DFT results

compound	space group	theory	remark	result
Pnnm PtGe2(010) on P-3m1 La2O2Se(0001)	-	r²SCAN+rVV10	-	shortest nearest-neighbour distance across the interface 1.86 Å; interfacial dipole shift 1.80 eV
P42/mnm IrO2(101) on P21/c ZrO2(110)	-	r²SCAN+rVV10 with HSE06 band edges	this method failed a lab check: a barrier's change between two metals on one substrate	Schottky barrier Φn 2.56 eV; Schottky barrier Φp 2.64 eV
I-42m Cu2ZnGeS4(001) on Fd-3m Si(110), fit 3	-	r²SCAN+rVV10	-	work of separation W_sep 0.797 J/m2; shortest nearest-neighbour distance across the interface 2.33 Å; interfacial dipole shift -0.0657 eV
NaBr(100)/RuSe2(100)	-	r²SCAN+rVV10 with HSE06 band edges	-	valence band offset of NaBr with respect to RuSe2 -1.84 eV; conduction band offset of NaBr with respect to RuSe2 2.27 eV
film of Ir(100) on Au(100)	-	r²SCAN+rVV10	-	work of separation W_sep 3.46 J/m2; shortest nearest-neighbour distance across the interface 2.61 Å; work function difference (Ir minus Au) 0.507 eV
NbSi2(0001)/trigonal GeO2(10-10)	-	r²SCAN+rVV10 with HSE06 band edges	this method failed a lab check: a barrier's change between two metals on one substrate	Schottky barrier Φn 1.33 eV; Schottky barrier Φp 4.10 eV
film of Ta(110) on WS2(0001)	-	r²SCAN+rVV10	-	shortest nearest-neighbour distance across the interface 2.47 Å; interfacial dipole shift 0.427 eV
Al2ZnMo	I-4m2	r2SCAN meta-GGA	-	rigidity modulus 112 GPa; E-modulus 269 GPa
Ru2Si on ZnTe(110)	-	r2SCAN meta-GGA	-	interfacial energy σ 1.42 J/m2
film of Pt(111) on SiO2(110) (rutile structure)	-	r²SCAN+rVV10	this method failed a lab check: a work of adhesion's change between two substrates	work of separation W_sep 0.910 J/m2; metal–substrate work of adhesion Wa (not exceeding 2σ_metal) 0.911 J/m2; wetting angle θ 124 degrees
In0.125Al0.875N/Al0.875Ga0.125N on AlN(10−10)	-	HSE06 + spin-orbit coupling	-	conduction band offset of Al0.875Ga0.125N with respect to In0.125Al0.875N 0.579 eV; calculated band gap Eg of In0.125Al0.875N 4.61 eV; calculated band gap Eg of Al0.875Ga0.125N 5.30 eV
HfSi2O6	C2/c	r2SCAN meta-GGA	-	density 4.82 g/cm³; energy relative to competing phases 50 meV per atom; cohesive energy Ec 6.90 eV atom⁻¹